{"compound": "Sc2TiP3", "space_group": "C2/m", "method": "r2SCAN meta-GGA", "Sc 3d partial density of states at the Fermi level per eV per Sc atom": 0.31, "Ti 3d partial density of states at the Fermi level per eV per Ti atom": 1.17, "P 3p partial density of states at the Fermi level per eV per P atom": 0.098}
{"compound": "Rb3NpPu2Te6", "space_group": "C2/m", "method": "r²SCAN+rVV10", "Np spin moment magnitude (with SOC) [Bohr magnetons]": 3.70, "Pu spin moment magnitude (with SOC) [Bohr magnetons]": 4.80}